Simulation summary

Q: What does HSE06 give for a substitutional Ag impurity (Ag_{C}) in C [Fd-3m, #227] (charge -2, spin 1/2, about Cs symmetry, nucleus: C with 3 C at 1.48 to 1.49 Å and 1 Ag at 1.91 Å, with the most spin)?
A: The ¹³C Fermi contact term a is 70.4 MHz, the axial component b of the carbon-13 hyperfine tensor (A∥ = a + 2b) is 44.6 MHz, the site spin magnetisation (Voronoi-cell integration) is 0.356 electrons, the s-orbital spin population in the atom's PAW sphere is 0.017 electrons and the atomic p spin population ρ_p (PAW sphere) is 0.239 electrons.